crystal  space group  case  method  result
orthorhombic InB3N4  Imm2  -  PBE+D3(BJ)  energy of formation -0.07 eV per atom
NaLiLa2Hf4O12  P1  -  DFT (r2SCAN)  calculated band gap 4.32 eV
trigonal ZnCdSSe  P3m1  P = 2 GPa  DFT (LDA)  lowest optical phonon at the zone centre (negative if imaginary) 39.92 cm⁻¹
NbFeCoSi  F-43m  +3% uniaxial strain along [110], other dimensions held  DFT-PBE  net moment 0.50 μB per atom
WMo2S6  P3m1  +1% uniaxial strain along [11-20]  PET-OMAD-S+D3(BJ) (machine-learned potential)  volume 16.3 Å³ per atom
tetragonal VW4N5  I4/m  P = 3 GPa  DFT (r2SCAN)  density of states within about 0.2 eV of the Fermi level 0.397 states/eV per atom; spin polarisation near the Fermi level 53.96 %; largest spin moment on one atom 2.081 μB
Au3In  Pmmn  -  DFT (r2SCAN)  density of states within about 0.2 eV of the Fermi level 0.292 states/eV per atom
orthorhombic Ti2GeSi3  C222  strained +5.4% in shear between [010] and [001]  DFT (r2SCAN)  calculated band gap 0.00 eV
La2WMoN6  Pmm2  +2.4% uniaxial strain along [010]  DFT-PBE  density of states within about 0.2 eV of the Fermi level 0.086 states/eV per atom; energy relative to the unstrained cell 3.937 meV/atom; uniaxial stress, positive in tension 3.809 GPa
CsCl-type RuSi  Pm-3m  -  SCAN  volume 12.2 Å³ per atom
PdNiSi2  Pmn21  -  DFT (LDA)  density of states within about 0.2 eV of the Fermi level 0.243 states/eV per atom
orthorhombic Ti3SrBa2O9  Amm2  -  DFT-PBEsol  energy of formation -3.27 eV per atom